Calculated properties

Calculations on in-plane O diffusion at the Cu(111)/TiN(111) coincidence interface (Ti-terminated TiN) (coincidence-site match of 4:3 surface cells, θ = 30°, TiN strain -2.4%, -2.4%) with RPBE (remark: the same calculation in r2SCAN missed its lab check; an idealized interface) yield a migration barrier of the interstitial O (along [-101]) of 0.65 eV and a migration barrier of the interstitial O (along [1-21]) of 0.65 eV.

Calculations on intragranular diffusion of O in bulk Rh with RPBE+D4 (remark: the same calculation in r2SCAN missed its lab check) yield a migration barrier of the interstitial O of 1.44 eV.